Task: estimate the r²SCAN+rVV10 shifted to the HSE06 gap result for CaCs<sub>4</sub>Br<sub>6</sub> (R-3c).
Answer: zero-frequency electronic refractive index 1.68, high-frequency relative permittivity 2.82, real refractive index (589 nm) 1.71, double refraction at long wavelengths 0.010, refractive-index anisotropy at 589 nm 0.011 and Abbe's number 37

Task: estimate the r²SCAN+rVV10 shifted to the HSE06 gap result for InCdPS (R3m).
Answer: zero-frequency electronic refractive index 2.66, high-frequency relative permittivity 7.07, real refractive index (589 nm) 2.94, double refraction at long wavelengths 0.055, refractive-index anisotropy at 589 nm 0.007 and E<sub>onset</sub> (direct absorption, α = 1/μm) 1.65 eV

Q: What does r²SCAN+rVV10 shifted to the HSE06 gap give for Zr<sub>2</sub>AtBr<sub>5</sub> (Amm2)?
A: The zero-frequency electronic refractive index is 2.88, the high-frequency relative permittivity is 8.31, the double refraction at long wavelengths is 1.932, the refractive-index anisotropy at 589 nm is 1.460, the E<sub>onset</sub> (direct absorption, α = 1/μm) is 1.09 eV and the calculated onset energy in excess of the band gap E<sub>g</sub> is 0.29 eV.

Task: estimate the r²SCAN+U shifted to the HSE06 gap result for CoK<sub>2</sub>P<sub>4</sub>O<sub>12</sub> (Cc).
Answer: zero-frequency electronic refractive index 1.57, high-frequency relative permittivity 2.47, real refractive index (589 nm) 1.58, double refraction at long wavelengths 0.018, refractive-index anisotropy at 589 nm 0.019 and Abbe's number 76